First-principles data

Compound, Space group, Case, Theory, Remark, "Change in defect formation energy at -2% biaxial strain in the (001) plane for charge state +2, with the Fermi level at the VBM [meV]"
rhombohedral lanthanum aluminate, No. 167, "Si–vacancy defect pair (Si_Al–Va_O), most favourable atomic arrangement for each defect charge", DFT-HSE06, "rough, as the host's stress is far from linear; the pair may not be bound; the supercell may bias an open shell's anisotropy; it may have changed its form; not checked against measurements", -82